Simulation summary

crystal, symmetry, case, method, remark, result
In₇Sn₂, P3̄1m, +1.6% biaxial strain in the (11-20) plane, DFT-HSE06, -, computed band gap 0.00 eV
MnNi₃S₄, P4̄3m, -, DFT (LDA), doubtful: it includes the strain energy of another functional's geometry, formation energy -0.66 eV per atom
CaIn2SnO6, R3, "+1.5% biaxial strain in the (10-10) plane, other dimensions held", HISS, -, computed smallest direct gap 4.121 eV
AsGeNa, P6₃mc, -, DFT-PBEsol, -, volume 23.3 Å³ per atom
Ga₃YZn, I4mm, -, vdW-DF3-opt1, -, volume 18.2 Å³ per atom
Sc2BiS, C2/m, -, PET-MAD-S 1.6 (machine-learned potential), -, volume 21.7 Å³ per atom
Al₃As₂InSb₂, R3m, +3% biaxial strain in the (0001) plane, DFT (LDA), -, "energy relative to the unstrained cell 18.39 meV/atom; mean in-plane stress, positive in tension 3.521 GPa"
tetragonal CHN, -, at 6 GPa, r2SCAN+D3(BJ), -, volume 9.3 Å³ per atom
Cu₂S₂Se₂SnZn, Fmm2, -, DFT-HSE06, -, volume 21.8 Å³ per atom
Cu₂GaInO₄, P6̄m2, -, DFT-r2SCAN, -, electron effective mass 0.52 electron masses
AlF₆K₂, P3̄m1, -, WC, -, bulk modulus 32 GPa
CaF₆MgRb₂, Fm3̄m, at 1.5 GPa, DFT-PBEsol, -, volume 14.9 Å³ per atom